{"compound": "F-terminated amorphous HfO2 (6.7 F nm⁻²)", "system": "surface Hf atom (bonded to 5 O and F, and to Cl of the adsorbate; 3.4 Å below the adsorbate-free surface's top heavy atom) beside intact adsorbed SiMe3Cl, adsorbate coverage of 0.84 per nm²", "method": "r²SCAN ΔSCF on r²SCAN+rVV10 geometries", "remark": "its lab check passed, but had no case like this; one small patch, and a learned potential made the glass; the surface is metastable, as it has a lower form; its calibration, in a metal, may not carry over; less sure for a transition metal in a compound", "Hf 4f7/2 BE (vs. E_vac of the adsorbate-free surface, one-point calibration to experiment) [eV]": 22.58}